Computed values

Formula & Symmetry & Case & Theory & Remark & Result \\
\hline
davemaoite (CaSiO3) & Pm-3m, #221 & substitutional Pd impurity at the Ca site, 25% Pd & DFT-LDA & - & cell spin magnetic moment 2 μB; highest spin moment of any atom 1.197 μB \\
Ta2V3Re6Si & Amm2 & - & r2SCAN meta-GGA & - & density of states N(E) averaged over approximately EF ± 0.4 eV 0.422 states/eV per atom; energy of mixing ΔE_mix (reference states: V5Re6Si and Ta5Re6Si, both in space group Cmmm) 41.06 meV atom⁻¹ \\
(100)-oriented ordered MgS0.2Te0.8 surface & I-4m2, #119 & 9.0 Å film & PET-MAD-S 1.6+D3(BJ) (machine-learned potential) & doubtful: the cells may differ in a second way, such as a distortion that only some of them made, so their differences needn't come from the stated change & E_surf 0.5 J/m^2 \\
(11-20)-oriented NiAs-type TiSe surface & P63/mmc, #194 & 10.1 Å film & v2-sregTM & - & density of states N(E) averaged over approximately EF ± 0.2 eV 0.767 states/eV per atom \\
(100)-oriented Nb1 Ni1 Si2 surface & P4/nmm, #129 & 7.1 Å film & HISS & doubtful & electron work function 4.5 eV \\
Pb7 S5 Se2 & P-1, #2 & substitutional Al impurity at the Pb site (site 1 of 4), 1 in 14 & DFT (PBEsol) & - & calculated gap between the highest occupied and lowest unoccupied levels 0.000 eV \\
(110)-oriented Al1 Fe2 surface & I41/amd, #141 & 7.6 Å film & r2SCAN meta-GGA & - & density of states N(E) averaged over approximately EF ± 0.2 eV 0.537 states/eV per atom; spin polarisation near the Fermi level -40.04 %; highest spin moment of any atom 2.972 μB \\
C3 O1 Ti4 & Cmmm, #65 & neutral O vacancy, 32-atom cell, from the pure elements & DFT (PBEsol) & - & energy of formation 4.9 eV \\